First-principles data

According to ωB97M-V//ωB97X-D3(BJ), the CBr⁺ + Br + 2e⁻ channel in electron ionization of gaseous CBr2 has a thermodynamic threshold (T = 0 K) of 11.32 eV.
At the PBE0-D3(BJ)//ωB97X-D3(BJ) level, dissociative electron attachment to gas-phase PHBr yielding Br⁻ and PH (remark: not checked against measurements) shows a thermodynamic threshold (T = 0 K) of -0.44 eV.
At the r²SCAN-D4//ωB97X-D3(BJ) level, the ReO2F⁺ + O + 2e⁻ channel in electron ionization of gaseous ReO3F (remark: not checked against measurements) shows a thermodynamic threshold (T = 0 K) of 16.32 eV.
According to ωB97M-V//ωB97X-D3(BJ), the gas-phase ion-pair formation e⁻ + HfH(NMe2)2 → HfH(NMe2)⁺ + NMe2⁻ + e⁻ (remark: not checked against measurements) has a thermodynamic threshold (T = 0 K) of 9.81 eV.
At the CCSD(T)//ωB97X-D3(BJ) level, the gas-phase dissociative ionization e⁻ + GeH(SiH3) → GeH + SiH3⁺ + 2 e⁻ (remark: not checked against measurements) shows a thermodynamic threshold (T = 0 K) of 10.50 eV.
At the ωB97M-V//ωB97X-D3(BJ) level, the gas-phase DEA reaction CHClI2 + e⁻ → CClI2⁻ + H (remark: not checked against measurements) shows a thermodynamic threshold (T = 0 K) of 1.63 eV.
At the CCSD(T)//ωB97X-D3(BJ) level, the gas-phase ion-pair formation e⁻ + AsOBr → AsO⁺ + Br⁻ + e⁻ (remark: not checked against measurements) shows a thermodynamic threshold (T = 0 K) of 7.79 eV.
At the r²SCAN-D4//ωB97X-D3(BJ) level, the gas-phase dissociative electron attachment e⁻ + RuO → Ru + O⁻ (remark: not checked against measurements; an atom's spin-orbit lowering may be too small) shows a thermodynamic threshold (T = 0 K) of 3.75 eV.
At the B2GP-PLYP-D3(BJ)//ωB97X-D3(BJ) level, the gas-phase dissociative electron attachment e⁻ + IrMeF3 → IrMeF2⁻ + F (remark: not checked against measurements; a ground state's spin is unsure) shows a thermodynamic threshold (T = 0 K) of 0.41 eV.
According to ωB97M-V//ωB97X-D3(BJ), the Br⁻ + TaO2⁺ ion-pair channel of gas-phase TaO2Br under electron impact (remark: not checked against measurements) has a thermodynamic threshold (T = 0 K) of 9.30 eV.
According to PBE0-D3(BJ)//ωB97X-D3(BJ), the gas-phase dissociative ionization e⁻ + CF2=C=CF2 → C3F3 + F⁺ + 2 e⁻ (parent molecule: tetrafluoroallene) has a thermodynamic threshold (T = 0 K) of 22.41 eV.
According to B2GP-PLYP-D3(BJ)//ωB97X-D3(BJ), the gas-phase dissociative electron attachment e⁻ + BMe2(SiCl3) → BMe(SiCl3)⁻ + CH3 (remark: not checked against measurements) has a thermodynamic threshold (T = 0 K) of 2.79 eV.
At the PBE0-D3(BJ)//ωB97X-D3(BJ) level, the gas-phase dissociative ionization e⁻ + V(OH)3 → V(OH)2 + OH⁺ + 2 e⁻ (remark: not checked against measurements) shows a thermodynamic threshold (T = 0 K) of 16.78 eV.
At the CCSD(T)//ωB97X-D3(BJ) level, the Cl⁻ + TiFCl⁺ ion-pair channel of gas-phase TiFCl2 under electron impact (remark: not checked against measurements) shows a thermodynamic threshold (T = 0 K) of 9.23 eV.
According to ωB97M-V//ωB97X-D3(BJ), gas-phase Mo(CO)2(PH3)⁺ production via e⁻ + Mo(CO)3(PH3) → Mo(CO)2(PH3)⁺ + CO + 2e⁻ (remark: not checked against measurements; far from the other functionals; a ground state's spin is unsure) has a thermodynamic threshold (T = 0 K) of 8.66 eV.
At the r²SCAN-D4//ωB97X-D3(BJ) level, the gas-phase dissociative ionization e⁻ + GaMe2(OH) → GaMe2 + OH⁺ + 2 e⁻ (remark: not checked against measurements) shows a thermodynamic threshold (T = 0 K) of 17.53 eV.
At the CCSD(T)//ωB97X-D3(BJ) level, the Hf(OH)3 + Cl⁺ + 2e⁻ channel in the electron ionization of gas-phase HfCl(OH)3 (remark: not checked against measurements) shows a thermodynamic threshold (T = 0 K) of 18.24 eV.
According to r²SCAN-D4//ωB97X-D3(BJ), the gas-phase dissociative electron attachment e⁻ + InMe(NH3) → In(NH3)⁻ (as loosely held pieces) + CH3 (remark: not checked against measurements) has a thermodynamic threshold (T = 0 K) of 1.76 eV.
According to r²SCAN-D4//ωB97X-D3(BJ), the gas-phase DEA reaction FSO3H + e⁻ → SO2(OH)⁻ + F (parent molecule: fluorosulfonic acid) (remark: not checked against measurements) has a thermodynamic threshold (T = 0 K) of 1.44 eV.
At the B2GP-PLYP-D3(BJ)//ωB97X-D3(BJ) level, the gas-phase dissociative ionization e⁻ + RhCp(CO)(OH2) → Rh(CO)(OH2)⁺ + Cp + 2 e⁻ (remark: not checked against measurements; a ground state's spin is unsure) shows a thermodynamic threshold (T = 0 K) of 10.30 eV.
At the r²SCAN-D4//ωB97X-D3(BJ) level, the gas-phase dissociative electron attachment e⁻ + SiI(OMe) → SiI + OCH3⁻ (remark: not checked against measurements) shows a thermodynamic threshold (T = 0 K) of 3.02 eV.
According to r²SCAN-D4//ωB97X-D3(BJ), the BCl2BCl⁺ + Cl + 2e⁻ channel in electron ionization of gaseous B2Cl4 (parent molecule: diboron tetrachloride) (remark: not checked against measurements) has a thermodynamic threshold (T = 0 K) of 12.32 eV.
At the r²SCAN-D4//ωB97X-D3(BJ) level, gas-phase GeH⁺ production via e⁻ + GeH(GeH3) → GeH⁺ + GeH3 + 2e⁻ (remark: not checked against measurements) shows a thermodynamic threshold (T = 0 K) of 10.26 eV.
According to B2GP-PLYP-D3(BJ)//ωB97X-D3(BJ), the gas-phase dissociative electron attachment e⁻ + CuH(acac) → CuH⁻ + acac (acac: acetylacetonato) (remark: not checked against measurements) has a thermodynamic threshold (T = 0 K) of 1.76 eV.
At the PBE0-D3(BJ)//ωB97X-D3(BJ) level, the electron-induced dipolar dissociation of gaseous As(SH)3 into As(SH)2⁺ and SH⁻ (remark: not checked against measurements) shows a thermodynamic threshold (T = 0 K) of 7.69 eV.
According to CCSD(T)//ωB97X-D3(BJ), the gas-phase dissociative electron attachment e⁻ + ZrHF3 → ZrHF2 + F⁻ (remark: not checked against measurements) has a thermodynamic threshold (T = 0 K) of 3.53 eV.
At the B2GP-PLYP-D3(BJ)//ωB97X-D3(BJ) level, the gas-phase dissociative ionization e⁻ + HfCp2Br → HfCpBr + Cp⁺ + 2 e⁻ (remark: not checked against measurements; a ground state's spin is unsure) shows a thermodynamic threshold (T = 0 K) of 12.98 eV.
At the ωB97M-V//ωB97X-D3(BJ) level, the gas-phase dissociative electron attachment e⁻ + Zr(NHMe)(OMe)3 → Zr(OMe)3 + NHMe⁻ (remark: not checked against measurements) shows a thermodynamic threshold (T = 0 K) of 3.47 eV.
At the PBE0-D3(BJ)//ωB97X-D3(BJ) level, the gas-phase dissociative electron attachment e⁻ + InMe2(Me-amd) → InMe2⁻ + Me-amd (Me-amd: N,N'-dimethylacetamidinato) (remark: not checked against measurements) shows a thermodynamic threshold (T = 0 K) of 2.32 eV.
At the PBE0-D3(BJ)//ωB97X-D3(BJ) level, dissociative electron attachment to gas-phase TaOF yielding O⁻ and TaF (remark: not checked against measurements) shows a thermodynamic threshold (T = 0 K) of 6.46 eV.
At the ωB97M-V//ωB97X-D3(BJ) level, the gas-phase dissociative ionization e⁻ + ZrF4(py) → ZrF3(py)⁺ + F + 2 e⁻ (py: pyridine) (remark: not checked against measurements) shows a thermodynamic threshold (T = 0 K) of 12.15 eV.
At the B2GP-PLYP-D3(BJ)//ωB97X-D3(BJ) level, gas-phase GeF(OH)2⁺ production via e⁻ + GeF(OH)3 → GeF(OH)2⁺ + OH + 2e⁻ (remark: not checked against measurements) shows a thermodynamic threshold (T = 0 K) of 12.82 eV.